{"compound": "Mg2HfZrO6", "space_group": "R3", "method": "hybrid DFT (HSE06)", "theoretical VBM–CBM gap [eV]": 6.44}
{"compound": "Co2Rh3Be2Al2", "space_group": "I4/mmm", "method": "DFT (r2SCAN)", "theoretical VBM–CBM gap [eV]": 0.00}
{"compound": "Pd14Au8Hg20Cd19S14", "space_group": "P-4m2", "method": "hybrid DFT (HSE06)", "theoretical VBM–CBM gap [eV]": 0.00}
{"compound": "PbSi6", "space_group": "Cmcm", "method": "DFT (r2SCAN)", "theoretical VBM–CBM gap [eV]": 0.00}
{"compound": "HfCuAsSe", "space_group": "P3m1", "system": "start: HSE06", "method": "GW (G0W0 from HSE06)", "theoretical VBM–CBM gap [eV]": 0.52}
{"compound": "wurtzite AlN", "method": "hybrid DFT (HSE06)", "theoretical VBM–CBM gap [eV]": 5.60, "lab value": "band gap = 6.2 eV (wurtzite, 300 K, direct)"}
{"compound": "La3V4O12", "space_group": "P2_1/m", "method": "DFT (r2SCAN)", "theoretical VBM–CBM gap [eV]": 0.00}
{"compound": "Fe2ZrO5", "space_group": "C2/c", "method": "hybrid DFT (HSE06)", "theoretical VBM–CBM gap [eV]": 3.72}
{"compound": "Mo4Tc6O27", "space_group": "P-3m1", "method": "r2SCAN+U", "theoretical VBM–CBM gap [eV]": 0.00}
{"compound": "Gd2RuO5", "space_group": "Pnma", "method": "hybrid DFT (HSE06)", "theoretical VBM–CBM gap [eV]": 2.06}
{"compound": "W3Pb", "space_group": "Pmmn", "method": "DFT (r2SCAN)", "theoretical VBM–CBM gap [eV]": 0.00}
{"compound": "Zn2Be2Se3S", "space_group": "C2", "method": "hybrid DFT (HSE06)", "theoretical VBM–CBM gap [eV]": 3.58}
{"compound": "BaHfTe2", "space_group": "Pmmn", "method": "DFT (r2SCAN)", "theoretical VBM–CBM gap [eV]": 0.00}
{"compound": "HfCo3B2", "space_group": "P6/mmm", "method": "DFT (r2SCAN)", "theoretical VBM–CBM gap [eV]": 0.00}
{"compound": "HfZr2N4", "space_group": "Pnma", "method": "DFT (r2SCAN)", "theoretical VBM–CBM gap [eV]": 1.44}
{"compound": "NaAlPo2", "space_group": "I-42d", "method": "hybrid DFT (HSE06)", "theoretical VBM–CBM gap [eV]": 1.69}
{"compound": "Ag2Mg2SiO5", "space_group": "P2_1/m", "method": "DFT (r2SCAN)", "theoretical VBM–CBM gap [eV]": 1.63}
{"compound": "Li5Ni2Sc2RuO10", "space_group": "C2", "method": "r2SCAN+U", "theoretical VBM–CBM gap [eV]": 1.33}
{"compound": "ZrSn2O4", "space_group": "P2_1/c", "method": "r2SCAN+rVV10", "theoretical VBM–CBM gap [eV]": 2.12}
{"compound": "ZnBe3Se4", "space_group": "P-43m", "method": "hybrid DFT (HSE06)", "theoretical VBM–CBM gap [eV]": 3.56}
{"compound": "Cs2FeO4", "space_group": "Pnma", "method": "r2SCAN+U", "theoretical VBM–CBM gap [eV]": 2.11}
{"compound": "Cs3MgInSn3", "space_group": "P212121", "method": "hybrid DFT (HSE06)", "theoretical VBM–CBM gap [eV]": 1.27}
{"compound": "(O2)6Al12(F2)F46", "space_group": "P-1", "method": "r2SCAN+rVV10", "theoretical VBM–CBM gap [eV]": 1.46}
{"compound": "KAgF4", "space_group": "I4/mcm", "method": "hybrid DFT (HSE06)", "theoretical VBM–CBM gap [eV]": 3.86}